TASK predicts that Ba6Ni5O15 (space group #155) has a calculated highest occupied to lowest unoccupied eigenvalue gap of 0.465 eV.
r2SCAN gives the Hf(Al) (q = 0) defect in HfFe2Al (space group #123) (32-atom cell) an average DOS within approximately ±0.4 eV of the Fermi level of 0.589 states/eV per atom, a spin polarisation in the vicinity of the Fermi level of -37.31 % and a largest local magnetic moment (spin contribution) of 1.172 μB.